DFT results

With r2SCAN, we obtain for YAu3F12 (R-3c) a minimum Au–F interatomic distance of 1.90 Å and a minimum Y–F interatomic distance of 2.30 Å.

Calculations on MgBi2 (Cmcm) with r2SCAN+rVV10 yield a minimum Mg–Bi interatomic distance of 3.10 Å.

With r2SCAN, we obtain for NaNpS2 (R-3m) a minimum Np–S interatomic distance of 2.83 Å and a minimum Na–S interatomic distance of 2.95 Å.

With r2SCAN, we obtain for Hf2TiAl (P4/mmm) a minimum Hf–Al interatomic distance of 2.98 Å and a minimum Hf–Ti interatomic distance of 2.98 Å.

With r2SCAN, we obtain for Ca2Pd15Ag2 (R-3m) a nearest-neighbour spacing d(Pd–Pd) of 2.62 Å, a nearest-neighbour spacing d(Ag–Ag) of 2.68 Å and a minimum Ca–Pd interatomic distance of 3.17 Å.

With r2SCAN, we obtain for LaY2Cu2Ga2 (R-3m) a minimum Cu–Ga interatomic distance of 2.55 Å, a minimum Y–Ga interatomic distance of 2.90 Å and a minimum La–Cu interatomic distance of 3.29 Å.

Calculations on PtSBr2 (P-1) with r2SCAN+rVV10 yield a minimum Pt–S interatomic distance of 2.25 Å, a minimum S–Br interatomic distance of 2.26 Å and a minimum Pt–Br interatomic distance of 2.51 Å.

With r2SCAN, we obtain for Ce3Hf2ZrP6 (C2/m) a minimum Hf–P interatomic distance of 2.66 Å, a minimum Zr–P interatomic distance of 2.69 Å and a minimum Ce–P interatomic distance of 2.87 Å.

Calculations on SrMn(SeO4)2 (R-3) with r2SCAN+U yield a minimum Se–O interatomic distance of 1.65 Å, a minimum Mn–O interatomic distance of 2.19 Å and a minimum Sr–O interatomic distance of 2.88 Å.

With r2SCAN+rVV10, we obtain for ordered Cs0.5Rb0.125K0.375Cl (R-3m) a minimum K–Cl interatomic distance of 3.18 Å, a minimum Rb–Cl interatomic distance of 3.24 Å and a minimum Cs–Cl interatomic distance of 3.39 Å.

With r2SCAN+rVV10, we obtain for PuBrF6 (C2/m) a minimum Br–F interatomic distance of 1.99 Å and a minimum Pu–F interatomic distance of 2.00 Å.

Calculations on MgZr2N (R-3m) with r2SCAN yield a minimum Zr–N interatomic distance of 2.26 Å and a minimum Mg–Zr interatomic distance of 3.24 Å.